Simulation summary

formula; symmetry; system; theory; result
AlGaNP; Pc; 2 + 2 superlattice; PET-MAD-S 1.6 (machine-learned potential); θ_D^el 544.4 K
Mn2NiCuBiSb; P-4m2; 2 + 2 superlattice; DFT-PBEsol; net magnetic moment μ 1.44 μ_B/atom
NaAgCl2; P4/nmm; 4 + 4 superlattice; DFT-PBEsol; ΔH_f -1.12 eV atom⁻¹
NbMo3; R-3m; -; DFT (LDA); ΔH_f -0.08 eV atom⁻¹
MgZnSi2S6; P1; 2 + 2 superlattice; DFT-PBEsol; mean interatomic distance between magnesium and its 4 nearest neighbouring atoms 2.456 Å
Pb4C2SnGe; P3m1; 2 + 2 superlattice; DFT-PBE; ΔH_f 0.90 eV atom⁻¹
MoS2; -; sheet, two layers, parallel, S over S; DFT (LDA); conduction band minimum below the vacuum level 4.39 eV
PtSe2; -; sheet; SCAN; conduction band minimum below the vacuum level 4.29 eV
GdYO3; P3m1; -; PBE0; largest on-site spin moment 6.842 μ_B
Pb2HfZrO6; P4mm; 1 + 1 superlattice; DFT-PBE; calculated E_gap 2.18 eV
In3Ga3P5As; Cm; 2 + 2 superlattice; MACE-MPA-0+D3(BJ) (machine-learned potential); mean atomic volume 23.5 Å³ per atom
HfZrCl8; P-1; 2 + 2 superlattice; MACE-MPA-0+D3(BJ) (machine-learned potential); "shear modulus (VRH average) 7.31 GPa; polycrystalline Young's modulus (Hill) 18.58 GPa; ν_VRH 0.271"
Li2TaNbO6; R3; 1 + 1 superlattice; PET-MAD-S 1.6+D3(BJ) (machine-learned potential); mean atomic volume 10.3 Å³ per atom
HfSnGeSiO8; Cmmm; 2 + 2 superlattice; DFT-PBEsol; ΔH_f -2.40 eV atom⁻¹
AlBSb2; P-4m2; -; DFT (r2SCAN); "volumetric mass density 4.933 g/cc; ⟨d_NN⟩ 2.432 Å; lattice parameter a 4.008 Å; c-axis lattice parameter 5.895 Å; mean interatomic distance between aluminum and its 4 nearest neighbouring atoms 2.615 Å"
CdZnS2; P3m1; -; MACE-MPA-0 (machine-learned potential); mean atomic volume 23.1 Å³ per atom